Within rev-vdW-DF2, O3 on the (111) surface of iridium precovered with 7.8 CO species per nm² (1.03 nm² cell) (remark: the layer rearranges into a higher form than its reference, and a lower one may exist; an adsorbed state may be short-lived; it may split as it lands) is found to have a net QTAIM charge on the adsorbate of -0.84 e, a ΔΦ (after minus before adsorption) of 0.16 eV and a wavenumber of the stiffest harmonic adsorbate mode of 771 cm^-1.